Computed values

We ran HSE06 on the Va_N defect in β-Si3N4 (charge 0, spin 1/2, on the N site with 3 Si at a mean 1.73 Å, about Cs symmetry, nucleus: Si with 3 N at 1.75 to 1.77 Å, 2.99 Å from the atom with the most spin) (remark: the isotropic part lacks core polarization) and found that its eigenvalue of A(²⁹Si) closest to zero is -63.3 MHz, its ²⁹Si A-tensor principal component of second-largest magnitude is -68.9 MHz and its largest-magnitude principal component of A(²⁹Si) is -95.2 MHz.
When a nearest-neighbor Au_Si–H_i pair in Si (charge 0, spin 1, about Cs symmetry, nucleus: Si with 4 Si at 2.36 to 2.37 Å, 6.01 Å from the atom with the most spin, mean of 2 alike) is calculated with HSE06 (remark: the ground state is unsure; the isotropic part lacks core polarization), the eigenvalue of A(²⁹Si) closest to zero is -8.27 MHz, the ²⁹Si A-tensor principal component of second-largest magnitude is -8.54 MHz and the largest-magnitude principal component of A(²⁹Si) is -15.1 MHz.
When a nearest-neighbor H_i–H_i pair in 4H-SiC (4H polytype, charge -1, spin 1/2, about C1 symmetry, nucleus: Si with 4 C at 1.89 to 1.90 Å and 1 H at 1.90 Å, 1.9 Å from the atom with the most spin) is calculated with HSE06 (remark: this charge is never the stable one; the isotropic part lacks core polarization), the eigenvalue of A(²⁹Si) closest to zero is -41.1 MHz, the ²⁹Si A-tensor principal component of second-largest magnitude is -43.5 MHz and the largest-magnitude principal component of A(²⁹Si) is -44.8 MHz.
We ran HSE06 on the Sn_Si defect in alpha-quartz SiO2 (P3_221) (charge -1, spin 1/2, about C1 symmetry, nucleus: Si with 4 O at 1.57 to 1.63 Å, 3.37 Å from the atom with the most spin) (remark: a lower, rearranged state exists; the isotropic part lacks core polarization) and found that its eigenvalue of A(²⁹Si) closest to zero is -14.7 MHz, its ²⁹Si A-tensor principal component of second-largest magnitude is -14.8 MHz and its largest-magnitude principal component of A(²⁹Si) is -17.3 MHz.
When interstitial C in zinc-blende SiGe (F-43m) (an ordered alloy, charge -1, spin 1/2, about Cs symmetry, nucleus: Si with 4 Ge at 2.38 to 2.40 Å, 5.74 Å from the atom with the most spin, mean of 4 alike) is calculated with HSE06 (remark: the isotropic part lacks core polarization), the eigenvalue of A(²⁹Si) closest to zero is -19.4 MHz, the ²⁹Si A-tensor principal component of second-largest magnitude is -19.7 MHz and the largest-magnitude principal component of A(²⁹Si) is -23.7 MHz.
When a nearest-neighbor O_N–Va_N pair in Si2N2O (Cmc2_1) (charge +1, spin 1/2, about C1 symmetry, nucleus: Si with 1 O at 1.63 Å and 1 N at 1.74 Å, 2.56 Å from the atom with the most spin) is calculated with HSE06 (remark: this charge is never the stable one; the isotropic part lacks core polarization), the eigenvalue of A(²⁹Si) closest to zero is -5.24 MHz, the ²⁹Si A-tensor principal component of second-largest magnitude is 74.3 MHz and the largest-magnitude principal component of A(²⁹Si) is 79.3 MHz.